First-principles data

* HoSbO₄ (P2₁/c, #14): r²SCAN shifted to the HSE06 gap refractive index at 589 nm (at 30° from a) 1.95, refractive index at 589 nm (at 38° from c) 1.98, refractive index at 589 nm (along b) 1.99
* Cs₄HgP₂S₈ (P-1, #2): r²SCAN+rVV10 shifted to the HSE06 gap refractive index at 589 nm (at 4° from b) 2.04, refractive index at 589 nm (at 29° from a) 2.07, refractive index at 589 nm (at 26° from c) 2.25